DFT results

(001) cleavage of Ag3Sn (space group Pmmn) (D0a structure, b shortest and a longest axis, split between atomic layers 1.75 Å apart, each fracture surface with an outer layer of Ag and Sn) was studied in r²SCAN, where its broken-bond density equals 41.3 per nm² and its longitudinal elastic constant normal to the plane equals 119 GPa.
(001) cleavage of SiO2 (space group P4_12_12) (α-cristobalite structure, cut between atomic planes 0.79 Å apart, with O outermost on both sides) was studied in r²SCAN, where its broken-bond density equals 8.1 per nm² and its longitudinal elastic constant normal to the plane equals 50 GPa.